P6/mmm SrAg5 (0001) with a P6_3/mmc Ti2GaN (0001) overlayer by r2SCAN+rVV10 -> work of separation 3.22 J/m², shortest distance across 2.84 Å, contact potential 0.78 eV
Hf3Mn on amorphous Al2O3 by r²SCAN (remark: a learned potential made the glass) -> work function of the parted electrode 3.445 eV, unrelaxed work of separation 3.668 J/m²
Fm-3m GeTe (100) with a Cmce Ba2PdF6 (100) overlayer by r2SCAN+rVV10 -> work of separation 0.58 J/m², shortest distance across 2.11 Å, interface dipole -0.04 eV
I4/mmm Ba2ZnN2 (110) with a Pbam Ti9Se2 (100) overlayer by r2SCAN+rVV10 (remark: this method failed a lab check: work of separation) -> work of separation 2.56 J/m²
F-43m BAs (110)/Fddd SrN6 (011) by r2SCAN+rVV10 with HSE06 band edges -> valence offset (film less substrate) 3.56 eV, conduction offset (film less substrate) 0.40 eV
R-3m Bi2GeTe4 (0001) with an I-42d AgAlTe2 (101) overlayer by r2SCAN+rVV10 -> work of separation 0.22 J/m², shortest distance across 2.94 Å, interface dipole 0.23 eV
R-3m Sr2NBr(0001) on Fm-3m TbN(100) by r2SCAN+rVV10 with HSE06 band edges (remark: 4f levels left out) -> valence offset (film less substrate) -1.84 eV, conduction offset (film less substrate) 0.31 eV
Ti-ended PbTiO3 (100) (tetragonal perovskite type)–Ag (111) interface by r2SCAN+rVV10 -> spacing 2.45 Å
P-3m1 HfS2 (0001) with a R-3m YOF (0001) overlayer by r2SCAN+rVV10 -> work of separation 0.33 J/m², shortest distance across 3.25 Å, interface dipole 0.39 eV
crystalline Al3Tc on amorphous ZrO2 by r²SCAN (remark: a learned potential made the glass; this method failed its lab check) -> effective work function 3.768 eV
Pnma LaRhO3 (001)/P-43m Cu3TaSe4 (110) by r2SCAN+rVV10 with HSE06 band edges -> valence offset (film less substrate) -0.70 eV, conduction offset (film less substrate) -0.95 eV
InP/In0.375Al0.1875Ga0.4375As on InP(001) by HSE06+SOC -> electron barrier from the first layer into the second -0.063 eV, hole barrier from the first layer into the second -0.395 eV, calculated first layer's gap 1.384 eV, calculated second layer's gap 0.926 eV